cubic titanium(III) oxide (Im-3m)
functional: HSE06 hybrid DFT
calculated band gap: 0.00 eV
experiment: Ti2O3 (R-3c): band gap 0.1 eV

ScHf4CoPd14 (P4/m)
functional: DFT (PBEsol)
calculated band gap: 0.00 eV